Simulation summary

crystal & system & theory & remark & net s spin on the atom (in its PAW sphere) [electrons] & net p spin on the atom (in its PAW sphere) [electrons] \\
\hline
amorphous InGaZnO4 of low density (5.53 g/cm³) & O atom (neighbours Ga at 1.83 Å (which has 4 O), In at 2.16 Å (5 O), In at 2.33 Å (6 O), In at 2.44 Å (5 O); 3.4 Å from the defect) at an O vacancy with one H 2.1 Å away (charge 0; as H on metal; the missing O was bonded to 2 In and 1 Zn; the metals nearest to the vacant site are In at 2.1 Å, In at 2.1 Å, Zn at 2.4 Å, Zn at 3.6 Å and Zn at 3.6 Å) & DFT (r2SCAN) & a learned potential made the glass; the structure isn't a minimum in HSE06; it may ionize in a larger cell; this form is never the stable one in HSE06 & 0.005 & 0.027 \\